First-principles data

Q: What does harmonic transition-state theory on rev-vdW-DF2 give for SiH(CH₃)₃* dissociation into SiH(CH₃)₂* and CH₃* on Si-precovered Ir(111) (7.8 Si/nm²) (lateral cell area: 1.03 nm²) (remark: this method missed its lab check on clean surfaces' barriers; may be too fast, as any rise to the separated fragments isn't counted)?
A: The log10 of the forward rate constant in s⁻¹ at 200 °C is -0.9, the log10 of the forward rate constant in s⁻¹ at 300 °C is 1.4, the log10 of the forward rate constant in s⁻¹ at 400 °C is 3.0 and the log10 of the reaction probability per gas-surface collision at 300 °C is -10.8.

Q: What does PW6B95-D3(BJ)//ωB97X-D3(BJ) give for the gas-phase adduct of GaF₃ with CH₃SH preceding protonolysis to Ga(CH₃S)F₂ and HF (singlet state) (remark: not checked against measurements)?
A: The enthalpy minus the summed enthalpies of the isolated reactants, all at 298 K is -105.9 kJ mol⁻¹.

Task: estimate the r2SCAN on r2SCAN+rVV10 geometries result for a Zn atom (in CH3Zn; bonded to C, and to Ge of the surface) of reacted ZnMe2 (split into CH3Zn (on Ge) and CH3 (on Si)) on Si0.5Ge0.5(100)-(2×1), with one H on each dimer atom (coverage 0.82 per nm²) (remark: one random arrangement of the alloy; other products may be lower).
Answer: Bader atomic charge q(Zn) in the electronic ground state 0.59 e, net Bader charge of the core-ionized zinc atom, core-hole charge included 0.96 e and core-hole-induced increase in the adsorbate's Bader electron count (overestimates CT) 0.51

Task: estimate the PBEsol ΔSCF on r2SCAN+rVV10 geometries result for a Si atom (in SiH3; bonded to 3 H, and to Si of the surface) of the adsorbed product of the step Si-H* + SiH3(NiPr2) → Si-SiH3* + HNiPr2 on Si(110) with a full monolayer of H, one bound to each top Si atom (surface coverage 0.80 nm⁻²) (remark: not checked against measurements; the product may have lower forms).
Answer: Si 2p3/2 XPS chemical shift vs. the Si atom bonded to 3 H and N in the free SiH₃(NiPr₂) molecule -1.65 eV

Task: estimate the PBE0-D3(BJ)//ωB97X-D3(BJ) result for the gas-phase dissociation LaCp2(SH) → LaCp(SH) + Cp (remark: not checked against measurements).
Answer: energy required to break the bond at T = 0 K 4.32 eV

Q: What does BEEF-vdW on rescaled rev-vdW-DF2 geometries give for near-surface diffusion of O away from the bulk in Co/Si-terminated CoSi(100) (weakest-bound O_ads of 8 per cell (10.3 atoms nm⁻²), starting 2.15–4.3 Å below the surface and ending in the first 2.15 Å below it, both at minimum-energy sites, coadsorbates staying on the surface) (remark: not checked against measurements; not the effective barrier, as the route passes a lower minimum that would trap the atom)?
A: The transition-state energy relative to the initial state, excluding zero-point energy is 0.85 eV.

Q: What does DFT-r2SCAN give for interstitial Rh in a-SiN:H with 20 at.% H (q = 0, mean over supercells) (remark: not checked against measurements; the glass is a bond-switching model; a lower path may be missing; the guest binds to a flaw of the glass in some cells)?
A: The migration energy barrier to a distance of 10 Å, referenced to the lowest site is 2.10 eV.

Task: estimate the r2SCAN+rVV10//rev-vdW-DF2 result for the reaction SiH3CH3* → CH3* + SiH3* on Ni/Si-terminated NiSi(111) precovered with 5.2 CH3 per nm² (lateral cell area: 1.16 nm²) (remark: the same calculation in rev-vdW-DF2 missed its lab check on clean surfaces' barriers; the barrier may be too high, as the path starts above the reactants' lowest state; the layer rearranges into a higher form than its reference, and a lower one may exist; the clean surface was searched harder than the layer; it binds differently on the clean surface).
Answer: transition-state destabilisation relative to the clean surface, both energies referenced to the gas (positive = less stable) 0.41 eV

Q: What does DFT-HSE06 give for Ag interstitial near the amorphous Al₂O₃/amorphous InGaZn₄O₇ interface (depth 0.1 Å in amorphous InGaZn₄O₇ measured from interface 1, bonds to 4 O in the +3 charge state and to 4 O and 1 Zn in the +1 state) (remark: one site in one model; the glass itself may hold the carrier; includes a wider rearrangement of the stack; the defect moves or rebonds away from this site; not converged with the cell's size; its depth differs with its charge)?
A: The thermodynamic transition level ε(+2/+1) relative to the valence band maximum of amorphous InGaZn₄O₇ is 0.91 eV, the trap level (+2/+1) below E_C of a-InGaZn₄O₇ is 1.56 eV, the thermodynamic transition level ε(+2/+1) relative to the valence band maximum of amorphous Al₂O₃ is 0.76 eV and the trap level (+2/+1) below E_C of a-Al₂O₃ is 4.68 eV.

Q: What does RPBE//rev-vdW-DF2 give for the reaction MoHCp(CO)3* + O* → MoHCp(CO)2* + CO2* on Mo(110) precovered with 11.4 O per nm² (lateral cell area: 1.75 nm²) (remark: the layer has a lower arrangement that the search missed; the barrier may be far too high, as the path may not begin at the reactant's lowest pose; the layer rearranges into a higher form than its reference, and a lower one may exist; the clean surface's cell may differ in width; the clean surface's value is doubtful)?
A: The transition-state destabilisation relative to the clean surface, both energies referenced to the gas (positive = less stable) is 4.42 eV.

Q: What does DD-r2SCAN give for a beryllium dopant on an aluminum site in cubic aluminum arsenide (lowest-energy configuration for each charge state) (remark: not checked against measurements)?
A: The principal value of the isotropic elastic dipole tensor, P, for q = -1 and E_F = E_VBM (positive = expansive) is -5.1 eV.

Q: What does DFT-HSE06 give for a cobalt dopant on a titanium site in rutile (titanium dioxide) (spin magnetic moments of 3 and 2 μB in charge states +2 and +1, respectively) (remark: the same atoms are lower as another defect; one charge is never the lowest (negative U); depends on the cell's size; the host also self-traps holes; such energies were too low in their lab check)?
A: The Franck-Condon photoionization energy for hole release from charge +2 is 1.65 eV.

Task: estimate the DD-PBE0 on HSE06 geometries result for Al on Hf's site next to Ga on Hf's site in HfZrO4 in Pc (polar orthorhombic phase, Hf and Zr in alternate (001) planes, charge -1, spin 1/2, about C1 symmetry, nucleus: Ga with 4 O at 1.90 to 1.96 Å, part of the defect, 2.76 Å from the atom with the most spin) (remark: this charge is never the stable one).
Answer: ⁶⁹Ga nuclear quadrupole coupling eQV_zz/h 23.7 MHz and Voronoi atomic spin population ρ -0.001 electrons

Q: What does DFT-r2SCAN give for PtAl₂ (platinum dialuminide) in Fm3̄m (fluorite lattice, [100] tensile loading under constant 8 GPa hydrostatic confinement, all other strains free to relax, stress and strain as increments from the hydrostatic preload) (remark: past the first instability in r2SCAN)?
A: The volume change at 40% tensile strain is 9.0 %, the volume change at 42.5% tensile strain is 9.9 %, the volume change at 45% tensile strain is 10.9 %, the volume change at 47.5% tensile strain is 11.9 %, the volume change at 50% tensile strain is 12.9 % and the volume change at 52.5% tensile strain is 14.0 %.

Q: What does DFT-r2SCAN give for a molybdenum dopant on an aluminum site in α-alumina in R3̄c (spin magnetic moments of 0 and 1 μB in charge states +3 and +2, respectively) (remark: such energies were too low in their lab check)?
A: The vertical emission energy for recombination of a conduction band electron with the defect in charge state +3 is 5.15 eV and the Franck-Condon photoionization energy for hole release from charge +3 is 2.00 eV.

Task: estimate the DFT-r2SCAN result for interstitial boron diffusion in Zr (zirconium) in P6₃/mmc (remark: this method missed its lab check on diffusivities).
Answer: classical (001) in-plane migration barrier (no ZPE) 1.55 eV and (001) in-plane migration barrier with zero-point correction 1.51 eV

Q: What does r2SCAN+rVV10 give for initially adsorbate-free monoclinic WO₃(001) after uptake of 0.9 HCl per nm² (A = 1.08 nm² per surface cell)?
A: The initial mean Bader charge of surface O later bonded to 1 added H is -0.80 e and the mean QTAIM (Bader) atomic charge of surface O in the modified surface, 1 added H attached is -1.06 e.

Q: What does RPBE on rescaled r2SCAN geometries give for an added argon atom in amorphous Ta₃₆Si₁₄N₅₀ (mean across simulation boxes, uncorrected for zero-point motion) (remark: not checked against measurements; one hop may have a higher saddle; the chain of hops may not join up in DFT; leaves out a cell with no converged saddle; for H in metallic glasses such barriers are mostly above the measured ones; a learned potential made the glass)?
A: The E_P per atom, from Ar gas is 8.06 eV.

Q: What does DFT-r2SCAN give for Si on Ta's site in amorphous Ta50N32O18 (mean over sites) (remark: not checked against measurements; a learned potential made the glass; some hops don't start from their lowest state; some hops differ from the host atom's; only 2 sites gave a value; sites were chosen for an easy hop of the host's atom)?
A: The solute–vacancy binding energy for an adjacent Ta vacancy (positive = attraction) is 0.34 eV and the E_a(vacancy hop) − E_a(Ta self-hop), from barrier difference minus vacancy binding is -1.06 eV.

Task: estimate the r2SCAN molecular dynamics result for the recoil ejection of CuH from the surface of clean Cu(111) surface after addition of 4.6 H/nm² (single trajectory, E_recoil = 5.276 eV, whole-group kick of CuH (shared ligands counted) outward along the normal, 9 Cu-Cu + 1 Cu-H + 2 H-Cu anchoring bonds, Cu depth 0.91 Å below the highest atom, 0.66 nm² cell at 0 K).
Answer: CuH kinetic energy perpendicular to the surface at 136.3 fs 0.55 eV

Q: What does DFT-r2SCAN give for vanadium interstitial in amorphous Ru₄₆W₂₈N₂₆ (largest interstitial voids as initial sites, relaxed, arithmetic mean over sites) (remark: a learned potential made the glass)?
A: The net Bader charge on V at the saddle point of the lowest-barrier jump is 1.39 e, the Bader volume of V at the saddle point of the lowest-barrier hop is 9.0 Å3, the magnetic moment of V at the saddle point of the jump with the lowest migration barrier is 0.3 μB and the closest-atom distance from V at the transition state of the lowest-barrier diffusion hop is 1.91 Å.

Task: estimate the rev-vdW-DF2 result for Cu(CH3C(O)CHC(CH2)O) adsorbed on Al/Cu-terminated θ-CuAl2(101) (remark: some starts fell apart, so it may be short-lived).
Answer: maximum C–O bond distance in the adsorbate 1.35 Å

Q: What does RPBE give for a near-interface O dangling bond back-bonded to two Al for amorphous Al₂O₃ on monolayer MoS₂ (1.6 Å into the amorphous Al2O3 from interface 1, total charge 0, reaction: O-H + H′2 → O-H′ + HH′) (remark: one path at one site in one model; an end point may not be fully relaxed; not checked against measurements)?
A: The E_FS relative to isolated neutral passivated site + H₂(g) is 0.23 eV.

Q: What does r2SCAN+rVV10//rev-vdW-DF2 give for Al(CH₃)₂Cl₂_ads → Al(CH₃)₂Cl_ads + Cl_ads on aluminum-terminated Ni₂Al₃(101̄1) (remark: the same calculation in rev-vdW-DF2 missed its lab check)?
A: The energy barrier for the surface reaction from the adsorbed initial state is 0.11 eV.